Computed values

We ran r²SCAN on ordered LaCoSn$_{0.5}$Si$_{0.5}$ in P4mm and found that its J$_s$ is 0.25 T and its spin polarization at E$_F$ is -26 %. When Mg$_7$Ga$_5$Sn in Imm2 is calculated with r²SCAN, the average Bader volume of Mg is 9.9 Å³, the average Bader volume of Ga is 31.8 Å³ and the average Bader volume of Sn is 38.8 Å³.